Simulation summary

When the gas-phase dissociative ionization e⁻ + HfMeCl3 → HfMeCl2⁺ + Cl + 2 e⁻ is calculated with CCSD(T)//ωB97X-D3(BJ) (remark: not checked against measurements), the thermochemical threshold energy at 0 K is 12.69 eV.